DFT results

At the rev-vdW-DF2 level, the reaction Mo(NH)Cl3* → MoCl3* + NH* on Mo/N-terminated β-Mo2N(001) (remark: a much lower path may exist) shows a d(Mo–N) at the transition state for the bond being cleaved of 2.79 angstrom, a TS imaginary mode frequency with a frozen slab (absolute value) of 77 cm⁻¹, a Bader charge on the adsorbate in the transition state (net) of -1.68 e and a ΔZPE‡ (forward) of -0.03 eV.
According to rev-vdW-DF2, the reaction Mo((CH3)3CN)(N(CH3)2)* → Mo((CH3)3CN)* + N(CH3)2* on Mo(111) has a d(Mo–N) at the transition state for the bond being cleaved of 3.83 angstrom, a TS imaginary mode frequency with a frozen slab (absolute value) of 48 cm⁻¹, a Bader charge on the adsorbate in the transition state (net) of -1.18 e and a ΔZPE‡ (forward) of -0.03 eV.